- gas-phase reaction RuCp2 + Si(CH3)(OSiH3)3 → Ru(CH3)Cp + Si(OSiH3)3(cyclo[CHCHCHCHCH]), second reactant: a molecular model of a methyl; surface modeled: a low-k organosilicate: ωB97X-D3(BJ) r_Ru–C (new bond in product 1) 2.05 angstrom, first-product Mayer bond order for the newly created Ru–C bond 0.94, Hirshfeld atomic charge of ruthenium in product 1 0.37 e, Si-C distance (new bond, second product) 1.87 angstrom, second-product Mayer bond order for the newly created Si–C bond 0.98, partial atomic charge (Hirshfeld) of the reaction-center Si in product 2 0.56 e